DFT results

Σ3 twist (110) grain boundary in Mo with S in hole 1 and S for its roomy atom
functional: LDA (SIESTA, on a learned potential's structure, single-ζ)
GB resistance-area product (RA): 1.413 fΩ m²